DFT results

We ran r²SCAN on Ta3Hf2W3C8 (P2/m) and found that its density of electronic states g(E) within roughly 0.4 eV on either side of the Fermi level is 0.293 states/eV per atom, its Hill shear modulus is 224.4 GPa, its modulus of elasticity (Hill average) is 549.4 GPa, its ν (Hill average) is 0.224, its polycrystalline longitudinal elastic wave velocity vl is 6.599 km/s and its polycrystalline transverse sound velocity is 3.935 km/s.

When ZnTiSc2N (P4/mmm) (-4.5% uniaxial deformation along [001], cell otherwise fixed) is calculated with vdW-DF-C09, the calculated Eg is 0.00 eV.

We ran optB88-vdW on In2Rh4HfSi (P4/mmm) and found that its density of electronic states g(E) within roughly 0.2 eV on either side of the Fermi level is 0.498 states/eV per atom.

When In6WO12 (R-3) (+2.4% biaxial strain in the (10-10) plane, other dimensions held) is calculated with PBEsol (remark: doubtful: two programs disagree under PBEsol), the elastic strain energy is 14.91 meV atom⁻¹.